First-principles data

Crystal  Space group  Case  Functional  ΔE_sub [eV]
VMo₄  R-3m, No. 166  substitutional zirconium on the vanadium site, 1 in 7  PET-MAD-S 1.6 (machine-learned potential)  0.6